Calculated properties

Compound	Space group	Case	Functional	Minimum optical phonon frequency ω_min at the Γ point (imaginary modes negative) [cm⁻¹]
TiW2NbCo8	P3m1	-	SevenNet-l3i5 (machine-learned potential)	36.13
calcium hexaboride	No. 221	-	DFT (PBEsol)	122.2
MoSSe	-	sheet, +1.5% biaxial strain in its plane	DFT (r2SCAN)	127.6
NbMoC2	No. 123	-	DFT (PBEsol)	168.7
Al3As2Sb	I-4m2	-	AM05	69.50
InSrH3	No. 221	on the lattice of LiSrH3	DFT (PBEsol)	-307.8
TeMoO6	P4mm	on the lattice of WMoO6	PET-OMAD-S (machine-learned potential)	-176.3
cobalt chloride	-	2D sheet, +1.5% uniaxial strain along a shortest lattice vector	SevenNet-0 (machine-learned potential)	138.2
Mn2Ni4PbGa	No. 166	-	MACE-MPA-0 (machine-learned potential)	83.34
Pt6GeSi2	P-6	-	PET-OMAD-S (machine-learned potential)	25.65
zirconium disulfide	-	2D sheet, +1.5% uniaxial strain along a shortest lattice vector, other dimensions held	WC	153.7
Pb3Zr2O7	No. 139	-	MACE-MPA-0 (machine-learned potential)	-107.0